{"compound": "hafnium copper gallium carbide (Hf₄CuGaC₂)", "space_group": "No. 187", "method": "DFT (PBEsol)", "elastic constant C33 [GPa]": 228.8, "elastic constant C44 [GPa]": 10.45, "Poisson's ratio (Hill average)": 0.373}
{"compound": "WNbS₂Se₂", "space_group": "No. 187", "method": "HSE06+D3(BJ)", "elastic constant C33 [GPa]": 90.93, "elastic constant C44 [GPa]": 22.33, "Poisson's ratio (Hill average)": 0.231}
{"compound": "CdSbP", "space_group": "No. 156", "method": "r2SCAN+rVV10", "elastic constant C33 [GPa]": 93.54, "elastic constant C44 [GPa]": 32.81, "Poisson's ratio (Hill average)": 0.298, "longitudinal speed of sound in a polycrystal [km/s]": 3.898, "transverse speed of sound in a polycrystal [km/s]": 2.091, "elastic Debye temperature [K]": 245.0}
{"compound": "Ti-Ni-Al compound TiNi₂Al", "space_group": "No. 194", "method": "DFT (PBEsol)", "elastic constant C33 [GPa]": 290.4, "elastic constant C44 [GPa]": 42.48, "Poisson's ratio (Hill average)": 0.329, "longitudinal speed of sound in a polycrystal [km/s]": 6.485, "transverse speed of sound in a polycrystal [km/s]": 3.277, "elastic Debye temperature [K]": 466.1, "experimental value": "TiNi2Al (Heusler, Fm-3m): Debye temperature = 411 K"}
{"compound": "Ta-Cu compound Ta₃Cu₂", "space_group": "No. 139", "method": "BEEF-vdW", "elastic constant C33 [GPa]": 267.2, "elastic constant C44 [GPa]": 75.15, "Poisson's ratio (Hill average)": 0.333, "longitudinal speed of sound in a polycrystal [km/s]": 4.341, "transverse speed of sound in a polycrystal [km/s]": 2.174, "elastic Debye temperature [K]": 287.8}
{"compound": "Ta-Ir-Al compound Ta₂IrAl₃", "space_group": "No. 194", "method": "hybrid DFT (HSE06)", "elastic constant C33 [GPa]": 383.0, "elastic constant C44 [GPa]": 130.3, "Poisson's ratio (Hill average)": 0.254, "longitudinal speed of sound in a polycrystal [km/s]": 5.593, "transverse speed of sound in a polycrystal [km/s]": 3.210, "elastic Debye temperature [K]": 428.5}
{"compound": "SnTi2CGe2", "space_group": "I-4m2", "method": "DFT (PBEsol)", "elastic constant C33 [GPa]": 97.52, "elastic constant C44 [GPa]": 19.07, "Poisson's ratio (Hill average)": 0.426, "longitudinal speed of sound in a polycrystal [km/s]": 4.600, "transverse speed of sound in a polycrystal [km/s]": 1.655, "elastic Debye temperature [K]": 204.9}
{"compound": "BaFe2P2", "space_group": "I4/mmm", "method": "DFT (PBEsol)", "elastic constant C33 [GPa]": 117.8, "elastic constant C44 [GPa]": 59.61, "Poisson's ratio (Hill average)": 0.241, "longitudinal speed of sound in a polycrystal [km/s]": 5.511, "transverse speed of sound in a polycrystal [km/s]": 3.219, "elastic Debye temperature [K]": 411.8}
{"compound": "Sr-Ag-Pt-Sn compound SrAgPt₂Sn", "space_group": "No. 119", "method": "DFT (PBEsol)", "elastic constant C33 [GPa]": 163.2, "elastic constant C44 [GPa]": 24.81, "Drude plasma energy (mean over directions) [eV]": 5.051, "Drude plasma energy (in the basal plane) [eV]": 5.104, "Drude plasma energy (along c) [eV]": 4.943, "resistivity times mean free path, ρλ (mean over directions) [10⁻¹⁶ Ω m²]": 13.99}
{"compound": "yttrium gold silicide (YAu₂Si₂)", "space_group": "No. 139", "method": "DFT (PBEsol)", "elastic constant C33 [GPa]": 206.5, "elastic constant C44 [GPa]": 64.63, "Poisson's ratio (Hill average)": 0.333, "longitudinal speed of sound in a polycrystal [km/s]": 4.443, "transverse speed of sound in a polycrystal [km/s]": 2.223, "elastic Debye temperature [K]": 283.4}
{"compound": "Sr-Mg-La compound SrMg₃La₂", "space_group": "No. 123", "method": "DFT (PBEsol)", "elastic constant C33 [GPa]": 41.80, "elastic constant C44 [GPa]": 30.54, "Drude plasma energy (mean over directions) [eV]": 2.764, "Drude plasma energy (in the basal plane) [eV]": 2.830, "Drude plasma energy (along c) [eV]": 2.626, "resistivity times mean free path, ρλ (mean over directions) [10⁻¹⁶ Ω m²]": 20.69}
{"compound": "La2PtMgN", "space_group": "P4/mmm", "method": "DFT (PBEsol)", "elastic constant C33 [GPa]": 167.2, "elastic constant C44 [GPa]": 44.86, "Poisson's ratio (Hill average)": 0.282, "longitudinal speed of sound in a polycrystal [km/s]": 4.361, "transverse speed of sound in a polycrystal [km/s]": 2.401, "elastic Debye temperature [K]": 289.7}
{"compound": "CsBiSeTe", "space_group": "No. 160", "method": "DFT (PBEsol)", "elastic constant C33 [GPa]": 54.22, "elastic constant C44 [GPa]": 20.18, "Poisson's ratio (Hill average)": 0.272, "longitudinal speed of sound in a polycrystal [km/s]": 2.891, "transverse speed of sound in a polycrystal [km/s]": 1.619, "elastic Debye temperature [K]": 162.0}
{"compound": "Sr-Mg-Cu compound SrMg₂Cu₂", "space_group": "No. 139", "method": "hybrid DFT (HSE06)", "elastic constant C33 [GPa]": 54.40, "elastic constant C44 [GPa]": 20.49, "Poisson's ratio (Hill average)": 0.390, "longitudinal speed of sound in a polycrystal [km/s]": 3.740, "transverse speed of sound in a polycrystal [km/s]": 1.590, "elastic Debye temperature [K]": 188.5}
{"compound": "V₂Ni₂GeSi", "space_group": "No. 99", "method": "DFT (PBEsol)", "elastic constant C33 [GPa]": 317.5, "elastic constant C44 [GPa]": 69.15, "Drude plasma energy (mean over directions) [eV]": 3.372, "Drude plasma energy (in the basal plane) [eV]": 2.767, "Drude plasma energy (along c) [eV]": 4.336, "resistivity times mean free path, ρλ (mean over directions) [10⁻¹⁶ Ω m²]": 10.94}
{"compound": "V2Ag2C", "space_group": "R-3m", "method": "hybrid DFT (HSE06)", "elastic constant C33 [GPa]": 193.9, "elastic constant C44 [GPa]": 32.42, "Poisson's ratio (Hill average)": 0.309, "longitudinal speed of sound in a polycrystal [km/s]": 4.978, "transverse speed of sound in a polycrystal [km/s]": 2.615, "elastic Debye temperature [K]": 364.0}